{"compound": "alpha-gallium germanium telluride", "system": "temperature: 600, doping: 20", "method": "GGA-PBEsol", "two-signed Seebeck coefficient S (T = 600 K) [uV/K]": 4}
{"compound": "lead telluride", "space_group": "P63/mmc, hexagonal", "system": "temperature: 600, bands: hse06, doping: 20", "method": "Boltzmann transport in two models of scattering (r²SCAN's bands fitted to HSE06's, with spin-orbit coupling)", "two-signed Seebeck coefficient S (T = 600 K) [uV/K]": -39}
{"compound": "Na2AuBi", "space_group": "Cmcm, orthorhombic", "system": "temperature: 600, doping: 19", "method": "r²SCAN", "two-signed Seebeck coefficient S (T = 600 K) [uV/K]": 0}